## WNbLiO4 in #25
r2SCAN+U results
magnetic moment: 0.00 μB per atom

## PtSrH3 in #140
r2SCAN results
density: 8.07 g/cm³
energy above competing phases: 39 meV/atom
cohesive energy: 3.53 eV/atom
states at Fermi level: 0.11 per eV per atom

## RbTl2BSe3 in P213
r2SCAN+rVV10 results
volume: 30.3 Å³ per atom

## YB7O12 in #147
r2SCAN results
magnetic moment: 0.00 μB per atom

## LiPb2Br5 in C2/c
r2SCAN+rVV10 results
formation energy: -1.23 eV per atom

## beta-InSe in #194
r2SCAN+rVV10 results
density: 5.44 g/cm³
energy above competing phases: -41 meV/atom
cohesive energy: 3.33 eV/atom
experimental value: density 5.55 g/cm³ (hexagonal)

## BeAs in I41/amd
r2SCAN results
density: 4.28 g/cm³
energy above competing phases: 11 meV/atom
cohesive energy: 3.52 eV/atom

## VBO4 in #82
r2SCAN+rVV10 results
formation energy: -2.50 eV per atom